DFT results

We ran DFT (PBEsol) on ZnAuCaSr [Amm2, #38] and found that its electrical resistivity at 300 K is 23.3 μΩ cm.
We ran r2SCAN meta-GGA on TaSnK$_{2}$O$_{6}$ [Fm-3m, #225] (remark: doubtful) and found that its electrical resistivity at 300 K is 30.4 μΩ cm.
We ran r2SCAN meta-GGA on GaMoHfC [P-3m1, #164] and found that its electrical resistivity at 300 K is 38.2 μΩ cm.
We ran DFT (PBEsol) on Nb$_{4}$C$_{2}$SiSn [P-6m2, #187] (at the lattice parameters of Hf$_{4}$C$_{2}$SiSn) and found that its electrical resistivity at 300 K is 31.0 μΩ cm.